HSE06 on r²SCAN geometries gives a Zn atom (bonded to 3 O; to 4 O without the defect; 2.60 Å from the defect) at an O vacancy (charge 0; the missing O was bonded to 1 Ga and 3 Zn; nearest metals Ga at 1.5 Å, Zn at 1.5 Å, Zn at 2.6 Å, Zn at 2.7 Å and Ga at 3.6 Å) in amorphous InGaZnO4 (remark: such values missed their lab check; a learned potential made the glass) a ⁶⁷Zn NQCC (C_Q) of 47.2 MHz.